Computed values

formula & system & functional & remark & result \\
\hline
gaseous ZnCl(OiPr) & name: chloro(isopropoxo)zinc & r²SCAN-D4//ωB97X-D3(BJ) & not checked against measurements & vertical IP 9.43 eV; AEA 0.86 eV; vertical detachment energy of the anion 2.28 eV \\
the reaction Ru(C2H5)Cp(CO)2* → Ru(C2H4)Cp(CO)2* + H* on Ru(0001) precovered with 5.0 C2H5 per nm² & 1.59 nm² cell & RPBE//rev-vdW-DF2 & the layer rearranges into a higher form than its reference, and a lower one may exist; the search may have missed a lower arrangement of the layer & E$_{TS}$ − E(gas-phase reactant) 4.06 eV \\